DFT results

Calculations on In$_{3}$P$_{2}$As (No. 186) with PET-OMat-S (machine-learned potential) yield a lowest optical phonon at the zone centre (negative if imaginary) of 29.92 cm⁻¹.
Calculations on a neutral oxygen vacancy (VO) (3-fold site) in MgPd$_{3}$O$_{6}$ (No. 65) (40 atoms per supercell, pure elements as reference) with GGA-PBEsol yield a formation energy of 2.03 eV.
Calculations on MnFe$_{5}$CoNi$_{5}$ (No. 99) with GGA-PBEsol yield a density of states within about 0.4 eV of the Fermi level of 0.992 states/eV per atom, a spin polarisation near the Fermi level of -5.44 % and a largest spin moment on one atom of 2.514 μB.
With GGA-PBEsol, we obtain for V$_{3}$PO$_{7}$ (No. 160) a magnetic moment of 0.55 μB per atom.
With r²SCAN, we obtain for Cr substituting for Mn in Mn3Al9Si (P63/mmc) (1 in 6) a substitution energy of 0.50 eV.
With HSE, we obtain for a (0 1 0)-oriented CsI$_{2}$Br surface (No. 62) (13.1 Å slab) a mean distance to the nearest neighbour of 3.039 Å, a distance between the film's outermost nuclei of 10.97 Å and a shortest distance between two atoms of 2.801 Å.
With HSE, we obtain for Li$_{4}$Sr$_{2}$AsPH$_{2}$ (No. 38) a hole mass (harmonic mean over directions) of 0.411 m_e and an energy of mixing from Li2SrAsH and Li2SrPH in the Cmcm structure of 1.553 meV/atom.
With MACE-MPA-0 (machine-learned potential), we obtain for Sc$_{3}$Zn$_{4}$Sn$_{2}$ (No. 189) a formation energy of -0.43 eV per atom.